{"formula": "zinc-blende mercuric selenide(110) surface", "case": "19.9 Å film", "xc": "PBEsol", "remark": "doubtful: it includes the strain energy of another functional's geometry", "γ_surf [J m⁻²]": 0.20}
{"formula": "hexagonal LiPt2Sn(10-10) surface", "sg": "P63/mmc, No. 194", "case": "11.7 Å film", "xc": "r²SCAN+SOC", "remark": "doubtful: it includes the strain energy of another functional's geometry", "γ_surf [J m⁻²]": 1.28}
{"formula": "NiAs-type AuSn(10-10) surface", "case": "11.3 Å film", "xc": "PET-OMat-S (machine-learned potential)", "γ_surf [J m⁻²]": 0.54}
{"formula": "tetragonal BaClBr(100) surface", "sg": "P4/nmm, No. 129", "case": "4.9 Å film", "xc": "SCAN", "remark": "doubtful: it includes the strain energy of another functional's geometry", "γ_surf [J m⁻²]": 0.18}
{"formula": "Pb2TeS", "sg": "P4/mmm", "case": "(110) surface, 12.6 Å film", "xc": "r2SCAN", "remark": "doubtful: it includes the strain energy of another functional's geometry", "γ_surf [J m⁻²]": 0.09}
{"formula": "MoN", "sg": "P63/mmc", "case": "(11-20) surface, 5.6 Å film", "xc": "r2SCAN", "γ_surf [J m⁻²]": 2.46}
{"formula": "Hf4ZrC2N3", "sg": "Imm2", "case": "(010) surface, 9.2 Å film", "xc": "PET-OMat-S (machine-learned potential)", "γ_surf [J m⁻²]": 1.30}
{"formula": "aluminum nitride (AlN)", "case": "(10-10) slab, 16.2 Å film", "xc": "SCAN", "remark": "doubtful: it includes the strain energy of another functional's geometry", "γ_surf [J m⁻²]": 2.42}
{"formula": "Sc3In2N5", "sg": "C2/m", "case": "(100) surface, 14.0 Å film", "xc": "rev-vdW-DF2", "remark": "doubtful: it includes the strain energy of another functional's geometry", "γ_surf [J m⁻²]": 3.10}
{"formula": "FeCo4", "sg": "I4/mmm", "case": "(110) surface, 3.5 Å film", "xc": "PBEsol", "γ_surf [J m⁻²]": 2.84}
{"formula": "ZrSi2", "sg": "Cmcm", "case": "(001) surface, 5.5 Å film", "xc": "PET-OMAD-S (machine-learned potential)", "γ_surf [J m⁻²]": 1.80}
{"formula": "monoclinic NbW2CN2(100) surface", "sg": "C2, No. 5", "case": "12.1 Å film", "xc": "PET-OMAD-S (machine-learned potential)", "γ_surf [J m⁻²]": 3.11}
{"formula": "monoclinic Sn2Ge3SeTe4(010) surface", "sg": "Cm, No. 8", "case": "4.2 Å film", "xc": "r2SCAN", "remark": "doubtful: it includes the strain energy of another functional's geometry", "γ_surf [J m⁻²]": 0.16}
{"formula": "tetragonal CdZnTe2(110) surface", "sg": "I-42d, No. 122", "case": "8.9 Å film", "xc": "PBEsol", "γ_surf [J m⁻²]": 0.30}
{"formula": "orthorhombic Mn2AuAl(110) surface", "sg": "Pmmm, No. 47", "case": "4.5 Å film", "xc": "PBEsol", "γ_surf [J m⁻²]": 1.53}
{"formula": "trigonal Al2Cu(10-10) surface", "sg": "P-3m1, No. 164", "case": "9.8 Å film", "xc": "PBEsol", "γ_surf [J m⁻²]": 1.23}
{"formula": "WC-type NbN", "sg": "P-6m2", "case": "(11-20) surface, 7.3 Å film", "xc": "MACE-MPA-0 (machine-learned potential)", "γ_surf [J m⁻²]": 2.40}
{"formula": "MnV", "sg": "Pm-3m", "case": "(110) surface, 6.0 Å film", "xc": "PET-OMat-S (machine-learned potential)", "γ_surf [J m⁻²]": 2.95}
{"formula": "trigonal Mg2SSe(11-20) surface", "sg": "P3m1, No. 156", "case": "10.4 Å film", "xc": "PBEsol", "remark": "doubtful: it includes the strain energy of another functional's geometry", "γ_surf [J m⁻²]": 0.51}
{"formula": "Cu2AlGaO4", "sg": "P-3m1", "case": "(11-20) surface, 4.4 Å film", "xc": "PBE", "γ_surf [J m⁻²]": 1.12}
{"formula": "hexagonal MgZnO2(11-20) surface", "sg": "P-6m2, No. 187", "case": "3.5 Å film", "xc": "MACE-MPA-0 (machine-learned potential)", "γ_surf [J m⁻²]": 0.98}
{"formula": "Ta2Co", "sg": "I4/mcm", "case": "(101) surface, 7.7 Å film", "xc": "r2SCAN", "remark": "doubtful: it includes the strain energy of another functional's geometry", "γ_surf [J m⁻²]": 2.97}
{"formula": "orthorhombic GeSiO4(010) surface", "sg": "Cmmm, No. 65", "case": "12.3 Å film", "xc": "PBE+D3(BJ)", "remark": "doubtful: it includes the strain energy of another functional's geometry", "γ_surf [J m⁻²]": 1.31}
{"formula": "TiZrN2", "sg": "P4/mmm", "case": "(110) surface, 8.8 Å film", "xc": "optB88-vdW", "remark": "doubtful: it includes the strain energy of another functional's geometry", "γ_surf [J m⁻²]": 1.59}
{"formula": "zincblende magnesium selenide(110) surface", "case": "8.4 Å film", "xc": "r2SCAN", "γ_surf [J m⁻²]": 0.54}
{"formula": "trigonal Cd2AsCl(11-20) surface", "sg": "P3m1, No. 156", "case": "9.0 Å film", "xc": "PBE", "γ_surf [J m⁻²]": 0.10}
{"formula": "β1-NiZn(110) surface", "case": "7.7 Å film", "xc": "PET-OMat-S (machine-learned potential)", "γ_surf [J m⁻²]": 1.59}
{"formula": "monoclinic PbSi5(110) surface", "sg": "C2/m, No. 12", "case": "11.6 Å film", "xc": "PET-OMat-S (machine-learned potential)", "γ_surf [J m⁻²]": 1.03}
{"formula": "rhombohedral scandium aluminate (ScAlO3)", "sg": "R3c, No. 161", "case": "(11-20) slab, 10.2 Å film", "xc": "rigid-ion Morse (force field)", "γ_surf [J m⁻²]": 2.13}
{"formula": "Ti2NbCN2", "sg": "P-3m1", "case": "(10-10) surface, 10.6 Å film", "xc": "PBE", "γ_surf [J m⁻²]": 2.50}
{"formula": "trigonal In2NAs(11-20) surface", "sg": "P3m1, No. 156", "case": "3.9 Å film", "xc": "PET-OMat-S (machine-learned potential)", "γ_surf [J m⁻²]": 0.22}
{"formula": "Hf2TiC2O", "sg": "I4/mmm", "case": "(110) surface, 4.5 Å film", "xc": "MACE-MPA-0 (machine-learned potential)", "γ_surf [J m⁻²]": 1.77}